First-principles data

We ran r2SCAN on C on Si's site near the interface of nitrided SiO2 on the polar faces of 4H-SiC (5.8 Å into the 4H-SiC from interface 1, the Si face, (0001), of 4H-SiC against nitrided SiO2, at a site bonded to 4 C) (remark: one site in one model; shallow levels aren't counted) and found that its stable charge across the gap of 4H-SiC is 0.00 e.